Within hybrid DFT (HSE06), YScIrO6 in P-31c is found to have a calculated electronic band gap of 1.73 eV.

Within hybrid DFT (HSE06), Ca₃Sb₄ in Fdd2 is found to have a calculated electronic band gap of 0.00 eV.

Within r2SCAN+rVV10, Pb₂SbBr in R-3m is found to have a calculated electronic band gap of 0.00 eV.

Within DFT (r2SCAN), Sr₂Mg₃AlSn₄ in P-4m2 is found to have a calculated electronic band gap of 0.00 eV.

Within hybrid DFT (HSE06), Ba3MgIr2O9 in P-3m1 is found to have a calculated electronic band gap of 0.00 eV.

Within hybrid DFT (HSE06), Ca₄PbPo₅ in I4/mmm is found to have a calculated electronic band gap of 1.30 eV.

Within hybrid DFT (HSE06), Ba₂ZnN₂ in I4/mmm is found to have a calculated electronic band gap of 1.28 eV.

Within DFT (r2SCAN), Sr₃Pt₄In₄ in Immm is found to have a calculated electronic band gap of 0.00 eV.

Within hybrid DFT (HSE06), Mg₃₀CoFeO₃₂ in P4/mmm is found to have a calculated electronic band gap of 3.15 eV.

Within DFT (r2SCAN), Ni3Ir2Cu in Fddd is found to have a calculated electronic band gap of 0.00 eV.

C13H15NOS2 in P21 was studied in hybrid DFT (HSE06), where its calculated electronic band gap equals 3.85 eV.

LiAmS₂ in R-3m was studied in hybrid DFT (HSE06), where its calculated electronic band gap equals 1.29 eV.

RbYF₄ in Cmcm was studied in hybrid DFT (HSE06), where its calculated electronic band gap equals 8.32 eV.

Cu₂CdIn₂Se₅ in Cm was studied in hybrid DFT (HSE06), where its calculated electronic band gap equals 0.61 eV.

C₂₄H₃₂Lu₂O₂₂ in P-1 was studied in hybrid DFT (HSE06), where its calculated electronic band gap equals 4.17 eV.

Within DFT (r2SCAN), YNi₂Si₂ in P4/nmm is found to have a calculated electronic band gap of 0.00 eV.